First-principles data

We ran r²SCAN+rVV10 on Sc-doped wurtzite AlN with Sc on 25% of cation sites ((0001) monodomain film, in-plane biaxial strain +1%, a single quasi-random Al36Sc12N48 configuration) and found that its e33 (clamped-ion) is -0.43 C m⁻², its e33 − e33^(0), with e33^(0) the clamped-ion term is 2.99 C m⁻² and its clamped-ion elastic constant C33 is 374 GPa.
When an O atom (bonded to 2 In, 1 Ga and 1 Zn; 2.82 Å from the defect) at an O vacancy holding one H (charge +1; as H on metal; the missing O was bonded to 1 In, 1 Ga and 2 Zn; nearest metals Zn at 2.0 Å, Zn at 2.0 Å, In at 2.5 Å, Ga at 2.9 Å and Ga at 3.2 Å) in amorphous indium gallium zinc oxide with an atomic ratio of In:Ga:Zn = 3:1:2 is calculated with r²SCAN (remark: not checked against measurements; a learned potential made the glass; without the cell's charged background, about 0.2 eV higher per unit of positive charge; with the core hole its sign may differ), the initial-state chemical shift of the O 1s binding energy from its mean in the defect-free film is 0.18 eV and the initial-state O 1s core-level shift (CLS) from the same atom's binding energy in the pristine structure is -0.03 eV.